PET-OMat-S (machine-learned potential) predicts that Pd substituting for Ni in ZrNi3S3 [R-3] (1 in 12) has a substitution energy E_sub of 0.5 eV.

HSE06 predicts that a thin film exposing the (100) face of CuNiO₂ (approximately 7 Å thick, indexed in the ordered unit cell, with Ag on the outermost Cu sites) (remark: doubtful) has a net spin moment of 0.1 μ_B/atom.

HLE17 predicts that SrRh2Ga2 [P4/nmm] has a density of states N(E) averaged over approximately EF ± 0.2 eV of 0.377 states/eV per atom.

LDA gives VW₂GeSi₅ [I4mm] a density of states N(E) averaged over approximately EF ± 0.2 eV of 0.271 states/eV per atom.

r²SCAN+D3(BJ) gives a neutral Se vacancy (site 1 of 9) in HfPt4Se9Te [P3m1] (45-atom cell) an avg. 1NN radial relaxation around the defect (+ outward, − inward) of -0.004 Å and a maximum host-atom displacement of 0.131 Å.

GFN1-xTB (tight binding) gives neutral F in an interstitial position in Ge₁₅C [P1] (supercell of 32 atoms) a density of states N(E) averaged over approximately EF ± 0.4 eV of 0.187 states/eV per atom.

PBEsol gives neutral Ga on the Y site in YZn₆Ga₂ [P4/mmm] (36 atoms per supercell, pure elements as reference) a formation energy E_f of 3.2 eV.

PBEsol gives BeNaAgSiSe4 [I-4] a volumetric mass density of 4.465 g/cc, an average distance from each atom to its closest neighbor of 2.351 Å, a lattice parameter a of 6.084 Å, a unit-cell parameter c of 9.724 Å, an average distance from Ag to its 4 nearest neighbors of 2.686 Å and an average distance from Na to its 4 nearest neighbors of 2.757 Å.